Simulation summary

According to r2SCAN+U, V3(BO3)2 [No. 58] has a ΔH_f of -2.42 eV atom⁻¹.
According to r2SCAN, TiNb2WMoTc2 [No. 62] has a D_calc of 10.60 g cm⁻³, a decomposition energy (negative if stable) of -11 meV/atom, an atomization energy per atom of 6.59 eV atom⁻¹ and a DOS at the Fermi level of 0.32 per eV per atom.